{"compound": "LiCoSe2", "space_group": "P-3m1", "method": "r²SCAN", "⟨q_Bader⟩(Li) [e]": 0.89, "⟨q_Bader⟩(Co) [e]": 0.62, "⟨q_Bader⟩(Se) [e]": -0.76}
{"compound": "titanium niobium telluride (TiNbTe4)", "space_group": "#10", "method": "r²SCAN+rVV10", "interband ε2 at 3 eV": 8.1, "interband ε2 at 5 eV": 7.7}
{"compound": "ordered SnTe0.75Se0.25", "space_group": "#65", "method": "r²SCAN+rVV10", "average Bader volume per Sn atom [Å3]": 25.3, "average Bader volume per Te atom [Å3]": 37.0, "average Bader volume per Se atom [Å3]": 31.5}
{"compound": "K6P6O18·3H2O", "space_group": "P21/m", "method": "r²SCAN", "⟨q_Bader⟩(K) [e]": 0.89, "⟨q_Bader⟩(H) [e]": 0.61, "⟨q_Bader⟩(P) [e]": 3.85, "⟨q_Bader⟩(O) [e]": -1.53}
{"compound": "U2MnC3", "space_group": "Immm", "method": "r²SCAN", "⟨q_Bader⟩(U) [e]": 1.95, "⟨q_Bader⟩(Mn) [e]": 0.81, "⟨q_Bader⟩(C) [e]": -1.57}
{"compound": "cesium cobalt manganese chloride (CsCoMnCl6)", "space_group": "#5", "method": "r²SCAN+U+rVV10", "critical temperature for antiferromagnetic order [K]": 4.3, "magnetic transition temperature (MFA) [K]": 24, "Weiss temperature [K]": -3.9, "width of the magnon spectrum [meV]": 3.3, "maximum magnon velocity [km s⁻¹]": 0.67}
{"compound": "holmium cadmium sulfide (Ho2CdS4)", "space_group": "#227", "method": "r²SCAN+rVV10", "5d orbital population per Ho atom (occupied states)": 1.8, "4d orbital population per Cd atom (occupied states)": 10, "centre of gravity of the occupied Cd 4d states with respect to the top of the valence band [eV]": -7.55, "3p orbital population per S atom (occupied states)": 4.9, "centre of gravity of the occupied S 3p states with respect to the top of the valence band [eV]": -1.75}
{"compound": "Bi3InSe6", "space_group": "Cmc21", "method": "r²SCAN+rVV10", "average volume per atom [A^3/atom]": 29}
{"compound": "ordered Ba1.5Sr0.5ReN3", "space_group": "#164", "method": "r²SCAN + SOC", "valence-band spin-splitting energy [meV]": 0.00, "coefficient α of the SOC-induced valence-band spin splitting [eV Å]": 0.00, "spin splitting of the conduction band [meV]": 0.00, "conduction band spin splitting parameter αc [eV Å]": 0.00}
{"compound": "Mn(SO4)2", "space_group": "C2/m", "method": "r²SCAN+U+rVV10", "separation of the two highest valence bands in the VBM spin channel [eV]": 0.00}
{"compound": "neodymium rhodium germanide (Nd4Rh4Ge3)", "space_group": "#15", "method": "r²SCAN", "minimum Rh–Ge interatomic distance [Å]": 2.48, "minimum Nd–Rh interatomic distance [Å]": 2.90}
{"compound": "CaMn2Bi2 intermetallic", "space_group": "#11", "method": "r²SCAN", "hole effective mass along b [m_0]": 0.23, "hole effective mass along c [m_0]": 0.82, "hole effective mass perpendicular to the bc plane [m_0]": 2.6}
{"compound": "Y2AgAu intermetallic", "space_group": "#123", "method": "r²SCAN", "PDOS(EF) of yttrium 4d orbitals per eV per atom of Y": 0.74, "PDOS(EF) of silver 4d orbitals per eV per atom of Ag": 0.061, "PDOS(EF) of gold 5d orbitals per eV per atom of Au": 0.071}
{"compound": "GdK3Si2O7", "space_group": "#193", "method": "r²SCAN + SOC", "μ₀M_spin [T]": 0.40}
{"compound": "VKHBP2O9", "space_group": "#2", "method": "r²SCAN+U", "magnetic moment at the V site [μ_B]": 1.55}
{"compound": "potassium magnesium palladium chloride (KMgPdCl6)", "space_group": "#5", "method": "r²SCAN+rVV10 shifted to the HSE06 gap", "calculated absorption onset relative to the band gap [eV]": 0.05, "direct-transition absorption onset at α = 10 × 10⁴ cm⁻¹ [eV]": 3.06, "α at 589 nm (direct transitions only) [per μm]": 0.25, "ideal solar conversion efficiency of a 0.5 micron thick PV cell without phonon-assisted absorption [%]": 11.0}
{"compound": "strontium beryllium thorium nitride (SrBeTh2N4)", "space_group": "#63", "method": "HSE06", "calculated energy gap [eV]": 2.0}
{"compound": "nickel uranium selenide (NiUSe3)", "space_group": "#62", "method": "r²SCAN", "⟨q_Bader⟩(Ni) [e]": 0.43, "⟨q_Bader⟩(U) [e]": 1.98, "⟨q_Bader⟩(Se) [e]": -0.80}
{"compound": "RbYMnTe3", "space_group": "Cmcm", "method": "r²SCAN", "critical temperature for antiferromagnetic order [K]": 93, "magnetic transition temperature (MFA) [K]": 194, "Weiss temperature [K]": -240, "width of the magnon spectrum [meV]": 23, "maximum magnon velocity [km s⁻¹]": 16}
{"compound": "strontium iron iodide (SrFe2I8)", "space_group": "#12", "method": "r²SCAN+U+rVV10", "formation enthalpy [eV per atom]": -0.7}
{"compound": "Sc4NiRh2Pt intermetallic", "space_group": "#166", "method": "r²SCAN", "shear modulus [GPa]": 47.2, "elastic modulus [GPa]": 127, "Poisson's ratio ν": 0.35, "crystallographic density Dx [g/cm3]": 7.97, "bulk modulus B [GPa]": 140, "universal anisotropy index A^U": 0.35}
{"compound": "thallium ytterbium indium telluride (TlYbInTe3)", "space_group": "#63", "method": "r²SCAN+rVV10", "PDOS(EF) of tellurium 5s orbitals per eV per atom of Te": 0.004, "PDOS(EF) of tellurium 5p orbitals per eV per atom of Te": 0.033}
{"compound": "V4WMn5 intermetallic", "space_group": "#123", "method": "r²SCAN", "CIELAB lightness L*": 75, "colour parameter a*": 1, "b*": -1, "chroma in the CIE L*a*b* colour space": 1}
{"compound": "francium thallium bromide (FrTl4Br5)", "space_group": "#71", "method": "r²SCAN+rVV10", "minimum Tl–Br interatomic distance [Å]": 3.25, "minimum Fr–Br interatomic distance [Å]": 3.40}